Computed values

At the scalar-relativistic CCSD(T) level, an isolated Co⁰–Mo⁰ atom pair (for the lowest-energy unrestricted determinant found) (remark: unlike r2SCAN's) shows a N↑ − N↓ at 0.6 Å separation of 3. According to ωB97M-V//ωB97X-D3(BJ), the gas-phase dissociation Co(NH2)(chd)⁺ → Co(chd) + NH2⁺ (chd: 1,3-cyclohexadiene) (remark: not checked against measurements; a ground state's spin is unsure) has a fragmentation energy at 0 K of 8.28 eV.